{"formula": "orthorhombic Pca2_1 Hf0.5Zr0.5O2 with Y and Sc on 3.12% and 3.12% of the cation sites and compensating V_O on 1.56% of the O sites", "case": "stress-free, Hf15Zr15YScO63 SQS supercell, one configuration", "xc": "r2SCAN meta-GGA", "remark": "not checked against measurements", "B_VRH [GPa]": 210, "GH [GPa]": 104}
{"formula": "θ-Al2O3", "case": "N dopant on an O site, charge-state-specific ground-state geometry", "xc": "HSE06 hybrid DFT", "remark": "not checked against measurements", "lowest principal value of the elastic dipole tensor for q = +1, EF = E_VBM (positive = expansive) [eV]": -8.6, "elastic dipole tensor, middle principal component, q = +1, EF at VBM, positive if the defect expands the lattice [eV]": 6.5, "largest eigenvalue of the defect force-dipole tensor at charge +1, with the Fermi level at the valence band edge (positive when the defect expands the lattice) [eV]": 12.0}